| Crystal | Case | Theory | Remark | Result |
|---|---|---|---|---|
| amorphous InGaZnO4 of low density (5.53 g/cm³) | O atom (of a hydroxyl; neighbours In at 2.13 Å (which has 6 O), In at 2.13 Å (5 O); H at 0.972 Å; 0.97 Å from the defect) at interstitial H (charge +1; as a hydroxyl; nearest metals In at 2.6 Å, In at 2.7 Å, Zn at 2.8 Å, Zn at 3.0 Å and In at 3.1 Å) | HSE06 ΔSCF on r2SCAN geometries | a learned potential made the glass; without the cell's charged background, about 0.2 eV higher per unit of positive charge | ΔBE(O 1s) relative to the O mean in the defect-free film 1.99 eV |
| the reaction Ta(NH2)(HI)* → Ta(NH2)* + HI* on N-terminated ε-TaN(10-11) | - | harmonic transition-state theory on r2SCAN+rVV10//rev-vdW-DF2 | the same calculation in rev-vdW-DF2 missed its lab check on barriers | log10(kf/s⁻¹) at 200 °C 10.1; log10(kf/s⁻¹) at 300 °C 10.7; log10(kf/s⁻¹) at 400 °C 11.2; common logarithm of the rate constant of the back reaction in s⁻¹ per site, at 300 °C and unit coverages 9.3 |